Computed values

Compound & Symmetry & Case & Method & Result \\
\hline
rutile iridium dioxide & - & Cr dopant on an Ir site, 1 in 8 & DFT (PBEsol) & average DOS within approximately ±0.4 eV of the Fermi level 0.447 states/eV per atom; DOS spin polarization near E$_F$ 8.22 %; total spin magnetic moment of the cell 1.512 Bohr magnetons; maximum site-projected spin moment 2.080 Bohr magnetons \\
La$_2$RhPt$_3$Si$_4$ & #115 & - & r2SCAN meta-GGA & formation energy per atom -1.19 eV atom⁻¹ \\
NbSeBr$_3$ & #13 & neutral Nb self-interstitial, 40-atom cell & r2SCAN+D3(BJ) & largest host-atom relaxation distance 0.296 Å \\
Ba$_5$Sr$_2$ & - & film, in (11$\bar{2}$0) orientation,, about 10 Å thick ({110} on the underlying cubic axes), with La for the outermost Ba & DFT (PBEsol) & average DOS within approximately ±0.2 eV of the Fermi level 1.733 states/eV per atom \\
BaCrS3 & P63/mmc & - & r2SCAN meta-GGA & computed bandgap energy 0.00 eV \\
Y$_4$N$_2$STe$_2$ & #12 & - & r2SCAN meta-GGA & electron band mass 0.63 mₑ \\
MgCu5 & P6/mmm & neutral Cu vacancy (12-fold site), 36-atom cell & DFT (PBEsol) & average DOS within approximately ±0.4 eV of the Fermi level 0.338 states/eV per atom \\
ZnAlPS (11$\bar{2}$0) & #160 & 5.7 Å film & r2SCAN+D3(BJ)-ATM & surface energy γ 0.96 J m⁻² \\